MoNi3Cu2Pd2 [Pmm2], 1 + 1 superlattice
functional: AM05
density of states within about 0.4 eV of the Fermi level: 1.075 states/eV per atom

monoclinic HfSi<sub>4</sub>TiZr<sub>2</sub> [P2<sub>1</sub>, no. 4], superlattice with 2/2 periodicity
functional: rev-vdW-DF2
density of states within about 0.4 eV of the Fermi level: 0.348 states/eV per atom

rhombohedral FMoSe<sub>2</sub> [R-3m, no. 166]
functional: hybrid DFT (HSE06)
remark: doubtful: the cell's symmetry or starting geometry may have kept it from a lower structure
density of states within about 0.4 eV of the Fermi level: 0.425 states/eV per atom

cubic CZr<sub>4</sub> [Pm-3m, no. 221]
functional: WC
density of states within about 0.4 eV of the Fermi level: 1.168 states/eV per atom

orthorhombic Ni<sub>4</sub>TiZr [Cmmm, no. 65]
functional: rSCAN
density of states within about 0.4 eV of the Fermi level: 0.855 states/eV per atom

MgIrRuCoC [Pmm2], 2 + 2 superlattice
functional: DFT (PBEsol)
density of states within about 0.4 eV of the Fermi level: 0.810 states/eV per atom
shear modulus (Hill average): 138.9 GPa
Young's modulus (Hill average): 350.2 GPa
Poisson's ratio (Hill average): 0.260
longitudinal speed of sound in a polycrystal: 6.352 km/s
transverse speed of sound in a polycrystal: 3.616 km/s

orthorhombic AlCoFeGaNi<sub>2</sub>Ti<sub>2</sub> [Pmm2, no. 25], superlattice with 1/1 periodicity
functional: MS0
density of states within about 0.4 eV of the Fermi level: 0.337 states/eV per atom
spin polarisation near the Fermi level: 78.52 %
largest spin moment on one atom: 1.356 μB

LaCeCu2Si2 (lanthanum cerium copper silicide) [P-3m1, #164], 1 + 1 superlattice
functional: DFT (PBEsol)
density of states within about 0.4 eV of the Fermi level: 1.674 states/eV per atom
spin polarisation near the Fermi level: 29.29 %
largest spin moment on one atom: 0.395 μB

monoclinic SeTeZr<sub>4</sub> [C2/m, no. 12]
functional: DFT (LDA)
density of states within about 0.4 eV of the Fermi level: 0.610 states/eV per atom

cubic CoFeGeRu [F-43m, no. 216], superlattice with 1/1 periodicity
functional: hybrid DFT (HSE06)
density of states within about 0.4 eV of the Fermi level: 0.161 states/eV per atom
spin polarisation near the Fermi level: 93.65 %
shear modulus (Hill average): 86.91 GPa
Young's modulus (Hill average): 229.2 GPa
highest zone-centre vibration of the computed cell: 247.7 cm⁻¹
largest spin moment on one atom: 3.363 μB

orthorhombic Ag<sub>3</sub>Cu<sub>3</sub>Sn<sub>2</sub> [Pmm2, no. 25], superlattice with 1/1 periodicity
functional: AM05
density of states within about 0.4 eV of the Fermi level: 0.269 states/eV per atom

tetragonal Sn<sub>3</sub>Te [P4/mmm, no. 123]
functional: PBEsol+D3(BJ)+SOC
remark: doubtful
density of states within about 0.4 eV of the Fermi level: 0.485 states/eV per atom